First-principles data

Calculations on HfZrBr8 [P2] with B3LYP+SOC yield a computed min. direct gap of 4.370 eV. With HSE12, we obtain for Sn3GeS2Se6 [P3m1] (-1.2% uniaxial strain along [1-100]) a computed min. direct gap of 1.251 eV. With HSE06, we obtain for Cu4ZrTe4 [I-42m] a computed min. direct gap of 2.255 eV. Calculations on CdTa2O6 [Imm2] (on the lattice of ZnTa2O6) with HSE06 yield a computed min. direct gap of 4.518 eV. Calculations on PbMgF₆ [R3̄, No. 148] with HSE06 yield a computed min. direct gap of 4.172 eV. With HSE06, we obtain for Rb2Cd2F4BrCl [I4mm] (at 0.5 GPa) a computed min. direct gap of 4.672 eV. With DD-RSH-CAM, we obtain for ZrK₂Br₅I [I4mm, No. 107] a computed min. direct gap of 5.002 eV. With vdW-DF2, we obtain for K2MgTiTe4 [I-42m] a computed min. direct gap of 1.079 eV.